compound; space group; system; method; remark; maximum zone-center phonon frequency (no LO-TO splitting) [cm⁻¹]
TiNiSi; F-43m; -; rev-vdW-DF2; without LO-TO splitting; 337
Mg3ZnS4; Pm-3m; -2.25% biaxial strain in the (001) plane, other dimensions held; GGA-PBE; without LO-TO splitting; 349